Simulation summary

With HSE06-D3(BJ)//r2SCAN+rVV10, we obtain for the reaction [C7H5O2]* + MoO2Cl2 → Cl* + [C7H5O2]MoO2Cl at a full inhibitor layer of benzoic acid (bound by PhCOOH + NH2* → C7H5O2* + NH3; 4.3 per nm²), less one molecule per cell, on amorphous Si3N4, surface groups: 4.3 NH2/nm² + 4.3 NH/nm² (1.16 nm² cell) (remark: not checked against measurements; its edge-sharing tetrahedra may be unusually reactive; one patch of a glass that a learned potential made; the slab has a lower form) an overall energy change of reaction from isolated reactants to isolated products of 0.56 eV. Calculations on Al(N(CH3)2)2Cl* → Al(N(CH3)2)Cl* + N(CH3)2* on the Al/Sc-terminated Al3Sc(111) surface with RPBE//rev-vdW-DF2 (remark: this method puts whole depositions too far uphill) yield a reaction energy E_rxn, non-interacting separate adsorbates of 0.01 eV. With optB88-vdW//r2SCAN+rVV10, we obtain for the reaction O-[C5H13O2Si]* + MoO2Cl2 → O-MoO2Cl* + [C5H13O2Si]Cl at a full inhibitor layer of trimethoxy(propyl)silane (bound by Si(nPr)(OMe)3 + H* → SiC5H13O2* + CH4O; 1.8 per nm²) on TiN(111) ending in a complete oxygen layer at the would-be nitrogen sites, with every third O atom bonded to H (1.62 nm² cell) (remark: not checked against measurements; a surface atom is drawn up, over an unknown barrier; other bonds change too) a reaction energy to the adsorbed products, relative to the separated reactants of 0.12 eV and an overall energy change of reaction from isolated reactants to isolated products of 1.02 eV. Calculations on the reaction Si-H + CH3OH → Si-OCH3 + H2 of one molecule with one Si-H bond in hydrogenated amorphous silicon carbonitride (a-SiCN:H, 39 at.% H, Si36N22C28H54 cell) (at one 1.5 Å bond picked as typical, with the attacked Si bonded to 1 H, 1 N and 2 C, and the leaving H to 1 Si) with PBE0-D3(BJ) on r2SCAN+rVV10 geometries (remark: the same calculation in r2SCAN+rVV10 missed its lab check on reaction energies; the glass is a bond-switching model) yield a reaction energy ΔE (from the isolated molecule and bare glass, byproduct released as gas, negative if favorable) of -0.97 eV. Calculations on the reaction [C2H5O]* + MoCl5 → Cl* + [C2H5O]MoCl4 at a full inhibitor layer of ethanol (bound by EtOH + OH* → C2H5O* + H2O; 5.6 per nm²), less one molecule per cell, on Cu2O(100) with 5.6 bridging OH per nm² (a model of copper's native oxide) (1.43 nm² cell) with optB88-vdW//r2SCAN+rVV10 (remark: not checked against measurements; in the adsorbed product the ligand only bridges to the surface; other bonds change too) yield a reaction energy to the adsorbed products, relative to the separated reactants of -1.59 eV. With rev-vdW-DF2//r2SCAN+rVV10, we obtain for the reaction Ti(NMe2)4 → Ti(NMe2)3* + NMe2* (Ti(NMe2)4 = tetrakis(dimethylamido)titanium) on bare Co(0001) slab (0.84 nm² cell) (remark: not checked against measurements) a reaction energy to the adsorbed products, relative to the separated reactants of -1.76 eV. With r2SCAN+rVV10//rev-vdW-DF2, we obtain for Ta(HBr)(NH2)* decomposition to Ta(NH2)* and HBr* over the N-terminated (10-11) facet of epsilon-TaN (remark: this method puts whole depositions too far uphill) a reaction energy E_rxn, non-interacting separate adsorbates of -0.16 eV. With RPBE//rev-vdW-DF2, we obtain for the elementary step CH3CHCH2* + * → CH2CHCH2* + H* on Ni(111) (remark: not checked against measurements) a reaction energy E_rxn, non-interacting separate adsorbates of 0.08 eV. With optB88-vdW//rev-vdW-DF2, we obtain for splitting of chemisorbed TaCl4 into adsorbed TaCl3 and a chlorine adatom on Al-terminated Al3Ta(110) (remark: this method puts whole depositions too far uphill; the program warned about an electronic state) a reaction energy E_rxn, non-interacting separate adsorbates of 0.09 eV. With rev-vdW-DF2, we obtain for CH3C(C)CCCH3* → 2 CH3CC* on Ru(10-11) (remark: not checked against measurements) a reaction energy E_rxn, non-interacting separate adsorbates of -0.38 eV. Calculations on the reaction O-H* + AlMe2(OiPr) → O-AlMe2* + iPrOH (AlMe2(OiPr) = isopropoxodimethylaluminium) at a full inhibitor layer of aniline (bound by aniline + OH* → C6H6N* + H2O; 4.5 per nm²) on amorphous Al2O3 with 7.2 OH per nm² (1.11 nm² cell) with HSE06-D3(BJ)//r2SCAN+rVV10 (remark: not checked against measurements; one patch of a glass that a learned potential made; the slab has a lower form) yield a reaction energy to the adsorbed products, relative to the separated reactants of -0.73 eV and an overall energy change of reaction from isolated reactants to isolated products of -0.72 eV. Calculations on the reaction O-H* + Mo(NtBu)2(NMe2)2 → O-Mo(NtBu)2(NMe2)* + HNMe2 (Mo(NtBu)2(NMe2)2 = bis(tert-butylimido)bis(dimethylamido)molybdenum) on hydroxylated m-ZrO2(-111) with 4.5 bridging OH/nm² (1.33 nm² cell) with optB88-vdW//r2SCAN+rVV10 (remark: not checked against measurements) yield a reaction energy to the adsorbed products, relative to the separated reactants of -1.59 eV, an overall energy change of reaction from isolated reactants to isolated products of -1.42 eV and a ΔE_des (gaseous product) of 0.17 eV. With optB88-vdW//rev-vdW-DF2, we obtain for the reaction Cu(hfac)(vtms)* → Cu(vtms)* + hfac* on Al-terminated θ-CuAl2(001) (hfac: hexafluoroacetylacetonate, vtms: vinyltrimethylsilane, SiC5H12) (remark: this method puts whole depositions too far uphill; the surface itself rearranges) a reaction energy E_rxn, non-interacting separate adsorbates of -1.06 eV. Calculations on the reaction MoBr4* → MoBr3* + Br* on Mo(321) with RPBE//rev-vdW-DF2 (remark: this method puts whole depositions too far uphill) yield a reaction energy E_rxn, non-interacting separate adsorbates of -0.54 eV. With rev-vdW-DF2, we obtain for the decomposition of chemisorbed or physisorbed CH2NH2 to surface-bound CH2NH and H on Al/Ni-terminated NiAl(110) (remark: not checked against measurements) a reaction energy E_rxn, non-interacting separate adsorbates of 0.03 eV. Calculations on the etch step (*O)SiF3 + HCl(g) + H2O(g) → *OH + H2O(g) + SiClF3(g) (HCl breaking the last Si-O back bond, with H2O as the proton's relay; once the site has reacted with 1 HF) on (0001)-oriented α-quartz (SiO2) with 9.7 × 10¹⁴ geminal surface hydroxyls per cm² (1.44 nm² cell) with r2SCAN+rVV10 (remark: not checked against measurements) yield a relative energy of the separated products (separated reactants = 0) of 0.76 eV, a ΔE_r for the most favorable site identified (isolated reactants → isolated products) of 0.35 eV and a ΔE_rxn from isolated reactants to adsorbed products (before desorption) of -0.65 eV. With optB88-vdW//rev-vdW-DF2, we obtain for the decomposition of chemisorbed or physisorbed CH3CH2CH2C to surface-bound CH3CH2CHC and H on Ni/Si-terminated NiSi(111) (remark: not checked against measurements) a reaction energy E_rxn, non-interacting separate adsorbates of -0.32 eV. With HSE06-D3(BJ)//r2SCAN+rVV10, we obtain for the reaction HfCl4 → HfCl3* + Cl* at a full inhibitor layer of (dimethylamino)trimethylsilane (bound by SiMe3(NMe2) + H* → SiC3H9* + C2H7N; 3.4 per nm²), less one molecule per cell, on a-InGaZnO4 with an OH site density of 6.9 sites/nm² (1.16 nm² cell) (remark: not checked against measurements; one patch of a glass that a learned potential made; the slab has a lower form) a reaction energy to the adsorbed products, relative to the separated reactants of -2.16 eV. With rev-vdW-DF2, we obtain for the reaction Al(N(CH3)2)3F* → Al(N(CH3)2)2F* + N(CH3)2* on Al-terminated γ-TiAl(110) (remark: this method puts whole depositions too far uphill) a reaction energy E_rxn, non-interacting separate adsorbates of -0.61 eV. Calculations on the decomposition of chemisorbed or physisorbed NH2N to surface-bound NHN and H on Hf/N-terminated HfN(100) with optB88-vdW//rev-vdW-DF2 (remark: not checked against measurements; the program warned about an electronic state) yield a reaction energy E_rxn, non-interacting separate adsorbates of -0.66 eV. Calculations on CH3NCHC(CH2)OH* dissociation to CH3NCHC(CH2)O* + H* on Ni-terminated δ-Ni2Si(100) (cell axes ordered b < a < c) with r2SCAN+rVV10//rev-vdW-DF2 (remark: not checked against measurements) yield a reaction energy E_rxn, non-interacting separate adsorbates of -0.39 eV. Calculations on the reaction Si-O + HF → Si-F + H-O of one molecule with one Si-O bond in amorphous Si28B6P4O75 (BPSG, 3 B : 2 P : 14 Si) (lowest found in a search over such bonds) with r2SCAN on r2SCAN+rVV10 geometries (remark: the same calculation in r2SCAN+rVV10 missed its lab check on reaction energies; the glass is a bond-switching model) yield a ΔE_r with respect to the isolated gas molecule and the empty glass host (exothermic if < 0) of -0.62 eV. Calculations on the reaction H* + H* → H2(g) (recombinative desorption) at the two atoms of one dimer (Si-H and Si-H) on H/Si(001)-(2×1) with ε∥ = +3.0% (2.51 nm² cell) with r2SCAN+rVV10 (remark: not checked against measurements) yield an E_rxn to fully separated products of 2.17 eV, an E_rxn, adsorbed final state, no desorption of 2.14 eV and a desorption energy of the volatile product of 0.03 eV. Calculations on Si3H8* + I* → SiH3SiH2SiH2* + HI* on Si-terminated TaSi2(10-12) with rev-vdW-DF2 (remark: not checked against measurements; the surface itself rearranges) yield a reaction energy E_rxn, non-interacting separate adsorbates of 0.67 eV.